Simulation summary

According to SevenNet-l3i5 (machine-learned potential), a substitutional F impurity at the S site (F_S) in NbS [No. 164] (1 in 18) has a substitution energy E_sub of -0.95 eV.
At the DFT-PBEsol level, a substitutional Ti impurity at the vanadium site (Ti_V) in beta-BaV₂P₄O₁₄ (1 in 4) shows a lattice constant a of 6.186 Å, a b of 6.277 Å, a c lattice constant of 7.912 Å, a doped-site bond distance d_avg, averaged over the 6 nearest neighbours of 1.973 Å and a per-atom volume change ΔV/V0 of 0.839 %.
According to DFT-r2SCAN, Ti₂FeIn [No. 123] has a mean density of states in a window of roughly ±0.2 eV centred on EF of 0.935 states/eV per atom and an average Fermi velocity of 2.117 10⁵ m/s.
According to DFT-r2SCAN, a neutral Ir-on-vanadium antisite defect (Ir_V) in VIr₂Co [No. 123] (32-atom cell) has an average outward breathing displacement of the defect's nearest neighbours of 0.014 Å and a largest atomic shift in the host crystal of 0.035 Å.